Task: estimate the r²SCAN result for a dilute Co solute in Ti2AlC MAX phase (P63/mmc) (remark: it replaces Al).
Answer: solution energy at the solubility limit 1.84 eV, volume change -4.2 Å³ per solute atom and magnetic moment of the solute atom 1.9 Bohr magnetons

Task: estimate the r²SCAN result for a dilute Zr solute in Y2RhSi2 (C2/m) (remark: it replaces Y).
Answer: solution energy at the solubility limit 0.31 eV, volume change -7.3 Å³ per solute atom and magnetic moment of the solute atom 0.1 Bohr magnetons

Task: estimate the r²SCAN result for an isolated P impurity in nickel platinum silicide (Ni₇PtSi₈) (P1̄) (remark: it replaces Si).
Answer: solution energy at the solubility limit 0.52 eV and volume change 0.0 Å³ per solute atom

Task: estimate the r²SCAN result for an isolated P impurity in A15 Nb₃Ge (remark: it replaces Ge).
Answer: solution energy at the solubility limit 0.71 eV and volume change -3.8 Å³ per solute atom